Calculated properties

tetragonal PuOF (P4/nmm, No. 129) was studied in PBEsol, where its formation energy from the elements equals -3.5 eV atom⁻¹.